DFT results

Crystal	System	Theory	Hirshfeld charge on the Mg atom [e]	Hirshfeld charge on the amido ligand [e]	Hirshfeld charge on the tert-butylamido ligand [e]
gaseous Mg(NH2)(NHtBu)	name: amido(tert-butylamido)magnesium	ωB97X-D3(BJ)	0.65	-0.36	-0.29